First-principles data

r2SCAN+rVV10 gives a (001)-oriented polar orthorhombic Hf0.5Zr0.5O2 film (space group Pca2_1) between two short-circuited RuAl(110) electrodes (8 cation planes thick, ordered alloy, CsCl-type RuAl strained to fit the film, abrupt single-domain model, polarization counted from cubic fluorite, with 1/2 F added for each outermost cation at its top interface, polarized away from the top interface, at the interface that the polarization points toward) (remark: not checked against measurements; the film reconstructed here) a surface density of contacts between the film's Zr and the electrode's Ru of 7.6 per nm², a minimum Zr(film)–Ru(electrode) interatomic distance d_min of 2.49 Å, a mean contact distance d(Zr_film–Ru_electrode) of 3.03 Å, a surface density of contacts between the film's Hf and the electrode's Ru of 6.3 per nm², a minimum Hf(film)–Ru(electrode) interatomic distance d_min of 2.58 Å and a mean contact distance d(Hf_film–Ru_electrode) of 2.96 Å.